Calculated properties

cubic ordered In0.25Al0.75As (P-43m, cubic), Rh-on-In substitution, alloy with ordered site occupancies by HSE06 hybrid DFT => zero phonon line (electron capture at charge 0) 1.25 eV, relaxation energy (electron capture at charge 0) 0.24 eV, mean phonon energy (electron capture at charge 0) 27 meV, lower bound on the Huang Rhys factor (electron capture at charge 0) 8.7, classical barrier to nonradiative capture (electron capture at charge 0) 1.08 eV, emission peak if radiative (electron capture at charge 0) 1.01 eV
monoclinic Al7BN8 (Cm, monoclinic), C at an interstitial site, alloy with ordered site occupancies by HSE06 hybrid DFT (remark: a lower state may be missing; a charge may not be stable; this method missed its lab check on levels) => zero phonon line (electron capture at charge +2) 2.60 eV, relaxation energy (electron capture at charge +2) 1.09 eV, mean phonon energy (electron capture at charge +2) 143 meV, lower bound on the Huang Rhys factor (electron capture at charge +2) 7.6, classical barrier to nonradiative capture (electron capture at charge +2) 0.53 eV, emission peak if radiative (electron capture at charge +2) 1.52 eV
tetragonal ordered In0.5Al0.5P (P-4m2, tetragonal), Co-on-In substitution by r2SCAN with HSE06 band edges (remark: this method missed its lab check on levels) => zero phonon line (electron capture at charge 0) 1.67 eV, relaxation energy (electron capture at charge 0) 0.19 eV, mean phonon energy (electron capture at charge 0) 37 meV, lower bound on the Huang Rhys factor (electron capture at charge 0) 5.0, classical barrier to nonradiative capture (electron capture at charge 0) 2.94 eV, emission width at 300 K (electron capture at charge 0) 0.25 eV
bixbyite Dy2O3, Ni at an interstitial site by r2SCAN with HSE06 band edges (remark: a lower state may be missing) => zero phonon line (hole capture at charge +1) 2.75 eV, relaxation energy (hole capture at charge +1) 1.62 eV, emission width at 300 K (hole capture at charge +1) 0.73 eV
HfZrO4 (P-1), Re on Zr's site, an ordered alloy by DD-RSH-CAM => zero phonon line (hole capture at charge 0) 3.36 eV, relaxation energy (hole capture at charge 0) 1.46 eV, mean phonon energy (hole capture at charge 0) 61 meV, lower bound on the Huang Rhys factor (hole capture at charge 0) 24.1, classical barrier to nonradiative capture (hole capture at charge 0) 0.62 eV, emission peak if radiative (hole capture at charge 0) 1.90 eV